DFT results

When a platinum-on-aluminum substitution (Pt_{Al}) in cubic Ga₃AlP₄ in #215 (atomically ordered alloy) is calculated with DFT-HSE06 (remark: a charge may not be stable), the minimum stable charge q_min is -3 e. When a titanium-on-hafnium substitution (Ti_{Hf}) in zircon-type hafnium orthosilicate (total magnetization (μB): 1 for q = -1, 2 for q = -2) is calculated with DD-r2SCAN (remark: such values missed their lab check), the vertical transition energy for radiative electron capture, initial charge state -1 is 0.40 eV, the vertical photoionization energy for electron emission from charge state -2 is 2.86 eV, the vertical PL energy, valence band hole captured by the defect at q = -2 is 5.72 eV and the vertical photoionization energy for hole emission from charge state -1 is 8.18 eV.